Simulation summary

formula; symmetry; system; functional; remark; result
ZrTaNb4N6; P3m1, #156; neutral niobium vacancy defect (site 3 of 4), 48-atom cell; DFT (PBEsol); -; density of states within about 0.4 eV of the Fermi energy 0.293 states/eV per atom
YFeF6; C2/m; -; PBEsol+DMFT; -; "largest screened d-shell local moment in the paramagnetic phase 4.804 Bohr magnetons; max. d-shell μ_inst 4.822 Bohr magnetons"
CuNb2O6 (copper niobate); P-1, #2; (100)-oriented surface, 7.3 Å film; HLE16; not the ground state; ionization potential (IP) 8.31 eV
CuAsSe; Pnma, #62; neutral copper self-interstitial, 24-atom cell; HLE17; -; density of states within about 0.4 eV of the Fermi energy 0.137 states/eV per atom
MgRuIrGe; F-43m; neutral Ru-on-Ir antisite, 32-atom cell; revTPSS; -; density of states within about 0.4 eV of the Fermi energy 0.518 states/eV per atom
TiRuAl5; P4/mmm; Nb substituting for Ti, 1 in 4; r2SCAN+SOC; -; density of states within about 0.4 eV of the Fermi energy 0.394 states/eV per atom
Ba2PtAl; R3m, #160; (11-20)-oriented surface, 8.9 Å film; hybrid DFT (HSE06); -; work function Φ 2.54 eV
FePt4Pd; P4/mmm, #123; -; DFT (r2SCAN); doubtful; bulk modulus K 235 GPa
AuCu2InS4; I-42m, #121; neutral gold vacancy defect, 32-atom cell, from the pure elements; hybrid DFT (HSE06); doubtful: it includes the strain energy of another functional's geometry; formation energy 1.41 eV
Li2ZrF6; P-31m; (10-11) surface, 12.6 Å film; DFT (r2SCAN); -; ionization potential (IP) 10.22 eV
FrGaP; Immm, #71; silicon-on-phosphorus substitution, 10% Si; HSE12; -; density of states within about 0.4 eV of the Fermi energy 0.120 states/eV per atom
CaPtH4; -; (001) surface slab, about 10 Å thick (on the ordered crystal's own axes), with Cl for the outermost H; DFT (PBEsol); -; density of states within about 0.2 eV of the Fermi energy 0.260 states/eV per atom